First-principles data

Calculations on iridium-193 Mössbauer spectra of HfRhIrPt (#47) with r²SCAN yield an Ir quadrupole splitting of -1.03 mm/s, an EFG tensor eigenvalue V_zz for Ir of -6.69 ×10²¹ V/m² and an asymmetry parameter η of the Ir EFG tensor of 0.07.

Calculations on iridium-193 Mössbauer spectra of Li2Ti2Ir2GaSi (#115) with r²SCAN yield an Ir quadrupole splitting of 1.10 mm/s, an EFG tensor eigenvalue V_zz for Ir of 6.92 ×10²¹ V/m² and an asymmetry parameter η of the Ir EFG tensor of 0.46.